DFT results

According to DFT (r2SCAN), Si: the Si(001) surface with 1 B, 1 P and 1 H added, and 1 Si removed, structure 25a201 has a net change in energy since the start of -1.45 eV.